DFT results

Formula; System; Theory; Remark; Result
a-GaZnO (Ga:Zn = 1:5); "O atom (neighbours Ga at 1.88 Å (which has 4 O), Zn at 1.94 Å (4 O), Zn at 2.05 Å (4 O), Zn at 2.27 Å (4 O); 2.79 Å from the defect) at an O vacancy (charge +2; the missing O was bonded to 4 Zn; nearest metals Zn at 2.1 Å, Zn at 2.6 Å, Zn at 2.7 Å, Zn at 2.8 Å and Zn at 3.4 Å), spectral broadening 1 eV, measured ZnO peak used as the energy calibration standard"; r2SCAN with a full core hole; "such values missed their lab check; a learned potential made the glass"; "oxygen K-edge photoabsorption onset (defined by σ reaching 0.25 Mb) 531.81 eV; O K-edge XAS centroid (528–548 eV) 538.67 eV; position of the 1st of 4 absorption peaks at the O K edge 534.8 eV; energy position of oxygen K-edge XANES peak 2 of 4 536.5 eV; O K-edge absorption peak energy (3rd of 4 peaks) 538.1 eV; energy of the 4th of 4 peaks in the oxygen K-edge X-ray absorption spectrum 541.5 eV"
hydroxylated monoclinic HfO2(-111), with 2.3 terminal OH and 2.3 bridging OH per nm²; "surface O atom (bonded to Hf, and to V of the adsorbate; 0.1 Å above the adsorbate-free surface's top heavy atom) beside the adsorbed product of the step O-H* + VOCl3 → O-VOCl2* + HCl, coverage 0.76 per nm²"; PBEsol ΔSCF on r2SCAN+rVV10 geometries; "its lab check passed, but had no case like this; the product may have lower forms"; "O 1s core ionization energy (relative to the vacuum level of the surface with no adsorbate, calibrated using one experimental peak) 535.92 eV; O 1s BE shift from the substrate signal 0.57 eV"